We ran PBE0-D3(BJ) on the gas-phase reaction LaCp3(OH2) → LaCp3 + H2O and found that its d(La-O) to the leaving ligand in the reactant is 2.655 Å, its Σ(Wiberg-Mayer bond orders) to the leaving ligand is 0.26, its relaxed force constant (1/compliance constant) of the scissile bond is 45 N/m, its Bader charge of the leaving ligand in the reactant is 0.01 e and its D_e (frozen fragment geometries) is 62 kJ mol⁻¹.